Simulation summary

r2SCAN+rVV10 predicts that a self-trapped electron polaron in Tl$_3$BSe$_3$ (space group #11) (remark: no self-trapped carrier was found) has a polaron self-trapping energy of 0.00 eV.
DFT-r2SCAN predicts that a self-trapped electron polaron in Zr$_2$ON$_2$ (space group #1) (remark: no self-trapped carrier was found) has a polaron self-trapping energy of 0.00 eV.
DFT-r2SCAN gives a self-trapped electron polaron in RbSmO$_2$ (space group #166) (remark: no self-trapped carrier was found) a polaron self-trapping energy of 0.00 eV.
DFT-r2SCAN predicts that a self-trapped hole polaron in BaRh$_2$Ge$_4$S$_6$ (space group #61) (remark: no self-trapped carrier was found) has a polaron self-trapping energy of 0.00 eV.
r2SCAN+rVV10 gives a self-trapped electron polaron in Ge$_2$SiS$_4$ (space group #14) a polaron self-trapping energy of 0.52 eV, a trap level below the conduction band edge of 1.52 eV and a lattice distortion energy of 1.00 eV.
DFT-r2SCAN predicts that a self-trapped hole polaron in Bi$_2$TeO$_6$ (space group #14) has a polaron self-trapping energy of 0.76 eV, an energy level above the valence band maximum of 1.99 eV and a lattice distortion energy of 1.23 eV.
DFT-r2SCAN gives a self-trapped hole polaron in La$_2$SnS$_5$ (space group #55) (remark: no self-trapped carrier was found) a polaron self-trapping energy of 0.00 eV.
r2SCAN+rVV10 gives a self-trapped hole polaron in CdIn$_4$As$_4$Se (space group #160) (remark: no self-trapped carrier was found) a polaron self-trapping energy of 0.00 eV.
DFT-r2SCAN gives a self-trapped electron polaron in La$_2$MgNiO$_6$ (space group #148) a polaron self-trapping energy of 0.24 eV, a trap level below the conduction band edge of 0.76 eV, a lattice distortion energy of 0.52 eV and a hopping activation energy E$_a$ of 0.11 eV.
r2SCAN+rVV10 gives a self-trapped hole in Ta6O13(TeO3)2 (space group P63/m) a polaron self-trapping energy of 0.63 eV, an energy level above the valence band maximum of 1.59 eV, a lattice distortion energy of 0.96 eV and a hopping activation energy E$_a$ of 0.16 eV.
DFT-r2SCAN gives a self-trapped hole in YZnAsO (space group P4/nmm) (remark: no self-trapped carrier was found) a polaron self-trapping energy of 0.00 eV.
DFT-r2SCAN gives a self-trapped hole polaron in BaMgO$_2$ (space group #129) a polaron self-trapping energy of 0.67 eV and a hopping activation energy E$_a$ of 0.03 eV.
DFT-r2SCAN predicts that a self-trapped hole polaron in InO (indium(II) oxide) (space group #139) (remark: no self-trapped carrier was found) has a polaron self-trapping energy of 0.00 eV.
DFT-r2SCAN gives a self-trapped hole polaron in Sr$_3$O(CO$_4$) (space group #140) a polaron self-trapping energy of 0.57 eV, an energy level above the valence band maximum of 1.98 eV and a lattice distortion energy of 1.38 eV.
r2SCAN+rVV10 predicts that a self-trapped hole polaron in wurtzite magnesium telluride (remark: no self-trapped carrier was found) has a polaron self-trapping energy of 0.00 eV.
DFT-r2SCAN gives a self-trapped hole polaron in double perovskite strontium magnesium tungstate (space group #87) a polaron self-trapping energy of 0.57 eV, an energy level above the valence band maximum of 1.85 eV, a lattice distortion energy of 1.28 eV and a hopping activation energy E$_a$ of 0.27 eV.
DFT-r2SCAN predicts that a self-trapped hole polaron in Sr$_2$O(CN$_2$) (space group #166) has a polaron self-trapping energy of 0.50 eV, an energy level above the valence band maximum of 1.28 eV, a lattice distortion energy of 0.78 eV and a hopping activation energy E$_a$ of 0.13 eV.
r2SCAN+rVV10 predicts that a self-trapped hole polaron in Hg$_4$BeSe$_5$ (space group #82) (remark: no self-trapped carrier was found) has a polaron self-trapping energy of 0.00 eV.
DFT-r2SCAN gives a self-trapped electron polaron in CdPtGeO$_5$ (space group #15) a polaron self-trapping energy of 0.24 eV, a trap level below the conduction band edge of 1.11 eV, a lattice distortion energy of 0.87 eV and a hopping activation energy E$_a$ of 0.24 eV.
r2SCAN+rVV10 gives a self-trapped hole polaron in Ba$_2$P$_2$S$_6$ (barium hexathiodiphosphate(IV)) (space group #14) a polaron self-trapping energy of 0.21 eV, an energy level above the valence band maximum of 0.91 eV and a lattice distortion energy of 0.70 eV.
DFT-r2SCAN gives a self-trapped electron in Ba3Lu4O9 (space group R3) (remark: no self-trapped carrier was found) a polaron self-trapping energy of 0.00 eV.
DFT-r2SCAN predicts that a self-trapped electron polaron in Ba$_2$WO$_3$F$_4$ (space group #9) has a polaron self-trapping energy of 0.74 eV, a trap level below the conduction band edge of 1.74 eV, a lattice distortion energy of 1.00 eV and a hopping activation energy E$_a$ of 0.06 eV.
DFT-r2SCAN gives a self-trapped hole polaron in LiTaO$_3$ (lithium metatantalate) (space group #62) a polaron self-trapping energy of 0.63 eV, an energy level above the valence band maximum of 1.85 eV and a lattice distortion energy of 1.22 eV.
DFT-r2SCAN gives a self-trapped hole in Al4CO4 (space group Cmc21) a polaron self-trapping energy of 0.84 eV, an energy level above the valence band maximum of 1.87 eV, a lattice distortion energy of 1.03 eV and a hopping activation energy E$_a$ of 0.38 eV.